{"compound": "ZnS", "space_group": "P6_3mc, No. 186", "system": "cubic stacking inclusion, four layers thick, on (0001), for the pair of bounding faces", "method": "LDA on r2SCAN geometries", "electron potential energy discontinuity at the fault, positive if higher on the cation-face side [eV]": -0.014}
{"compound": "near-interface regular oxygen atom, a-Al2O3 on a-InGa3Zn2O8", "system": "1.2 Å into the amorphous Al2O3 from interface 2, total charge +1, reaction: O-H → H on another O, sought towards the channel's middle", "method": "HISS", "remark": "one path at one site in one model; the products have a lower arrangement; not checked against measurements", "reverse activation energy [eV]": 1.34, "ΔE = E_final − E_initial [eV]": -0.41}